crystal & symmetry & system & method & result \\
\hline
tetragonal AuTa3 & P4/mmm & (110) slab, 9.5 Å film & PBEsol & work function Φ 4.7 eV \\
GeTiO4 & Pmmm & - & HSE06 & calculated band-gap energy 3.2 eV \\
tetragonal Cu2Au3 & I4/mmm & - & HSE06 & calculated band-gap energy 0.0 eV \\
MgCd3S3Se & P3m1 & (11-20) surface, 6.2 Å film & HSE06 & mean nearest-neighbor separation 2.474 Å; extent of the slab's atomic coordinates along the surface normal 4.705 Å; smallest interatomic separation 2.376 Å \\